Calculated properties

optPBE-vdW run on Ba2ZnGa3Al4 (space group P-4m2), neutral Al-on-Ga antisite (4-fold site), 30-atom cell finished: DOS within ~0.4 eV of EF = 0.302 states/eV per atom
DFT (LDA) run on B2 TiRu (space group Pm-3m), Al substituting for Ru, 1 in 16 finished: DOS within ~0.4 eV of EF = 0.394 states/eV per atom
DFT (PBEsol) run on trigonal Ti₈Al₄CN₃ (space group P3̄m1), O_N (site 2 of 2), 11.1% O doping finished: DOS within ~0.4 eV of EF = 0.439 states/eV per atom
DFT (PBEsol) run on monoclinic Hf₄TaC₃N₂ (space group Cm), V_Hf× (site 2 of 4), 30-atom supercell finished: DOS within ~0.4 eV of EF = 0.201 states/eV per atom